Computed values

| formula | symmetry | case | theory | volume per atom [Å³/atom] |
|---|---|---|---|---|
| tetragonal SnV2 | I4/mmm, #139 | at 9 GPa | HSE06 | 14.7 |